Simulation summary

formula & symmetry & theory & remark & theoretical bandgap energy [eV] & experimental value \\
\hline
aluminum sulfide (Al2S3) & I41/amd, no. 141 & HSE06 & - & 2.60 & Al2S3 (wurtzite): band gap 4.1 eV (298 K) \\
tripod kagome Nd3Mg2Sb3O14 & - & r2SCAN & 4f levels left out & 3.65 & - \\
YScO2(O2) & Cm & HSE06 & - & 5.50 & - \\
Rb4Mn3ZrO2F10 & P4/mmm, no. 123 & r2SCAN+rVV10 & - & 3.46 & - \\
AgCuInGaTe4 & I-4, no. 82 & r2SCAN+rVV10 & - & 0.58 & - \\
Rb3Cu2MgF9 & Cmcm, no. 63 & r2SCAN & - & 1.10 & - \\
BaSrMg2Zn2P4 & P21/m, no. 11 & HSE06 & - & 1.49 & - \\
tantalum oxytrifluoride (TaOF3) & I4/m, no. 87 & HSE06 & - & 5.80 & - \\
K7Ba5Cu7O12 & Cm, no. 8 & HSE06 & - & 3.18 & - \\
KNbTe2 & P21/m & r2SCAN+rVV10 & - & 0.00 & - \\
GePS & P2221, no. 17 & r2SCAN & - & 2.03 & - \\
GeSb2O5 & Cmc21 & r2SCANh & - & 3.61 & - \\